We ran SCAN on Nb3Ta2Mo4 (#164) (remark: doubtful) and found that its density of electronic states g(E) within roughly 0.2 eV on either side of the Fermi level is 0.650 states/eV per atom.